Simulation summary

Q: What does GGA-PBEsol give for AlB2 (P6/mmm, No. 191) (under uniaxial strain of +1% in the [0001] direction)?
A: The lowest optical phonon at the zone centre (negative if imaginary) is 290.2 cm⁻¹.

Task: estimate the MACE-MPA-0 (machine-learned potential) result for BaNbNiAs2 (I-4m2, No. 119).
Answer: lowest optical phonon at the zone centre (negative if imaginary) 69.54 cm⁻¹

Task: estimate the HSE12s result for ScGe2 (Cmcm, No. 63) ((001) biaxial strain, ε = +1%).
Answer: lowest optical phonon at the zone centre (negative if imaginary) 84.94 cm⁻¹

Task: estimate the HSE result for Heusler Co2MnSb (Fm-3m, No. 225) (under 6 GPa pressure).
Answer: lowest optical phonon at the zone centre (negative if imaginary) 207.8 cm⁻¹

Q: What does r²SCAN give for AgCu2PS4 (Pmn21) (+2.4% uniaxial strain along [010], other dimensions held)?
A: The lowest optical phonon at the zone centre (negative if imaginary) is 40.03 cm⁻¹, the mean electronic relative permittivity is 7.791 and the long-wavelength refractive index (mean over directions) is 2.791.

Task: estimate the GGA-PBEsol result for MoP (P-6m2) (+1.5% biaxial strain in the (11-20) plane).
Answer: lowest optical phonon at the zone centre (negative if imaginary) 394.0 cm⁻¹

Task: estimate the GGA-PBEsol result for MoCo2 (Immm, No. 71) ((001) biaxial strain, ε = +1%).
Answer: lowest optical phonon at the zone centre (negative if imaginary) 142.8 cm⁻¹

Q: What does r²SCAN give for RbHg2InSe4 (I222)?
A: The lowest optical phonon at the zone centre (negative if imaginary) is 30.84 cm⁻¹, the mean electronic relative permittivity is 5.525 and the long-wavelength refractive index (mean over directions) is 2.351.

Task: estimate the HSE result for TaCo2B2 (I4/mmm, No. 139) ((110) biaxial strain, ε = -2.25%).
Answer: lowest optical phonon at the zone centre (negative if imaginary) 160.4 cm⁻¹

Task: estimate the HSE result for Sc2AlSiGe (Imm2, No. 44).
Answer: lowest optical phonon at the zone centre (negative if imaginary) 128.1 cm⁻¹

Task: estimate the GGA-PBEsol result for Ga2AlN3 (I-4m2, No. 119) (under uniaxial strain of -1.6% in the [110] direction).
Answer: lowest optical phonon at the zone centre (negative if imaginary) 171.5 cm⁻¹, mean lattice thermal conductivity at 300 K 117.0 W/(m K), lattice thermal conductivity across the c axis at 300 K 134.0 W/(m K) and mean lattice thermal conductivity at 300 K with a single isotope of each element 127.8 W/(m K)

Q: What does GGA-PBEsol give for Li3SiF7 (Cm, No. 8)?
A: The lowest optical phonon at the zone centre (negative if imaginary) is 57.87 cm⁻¹.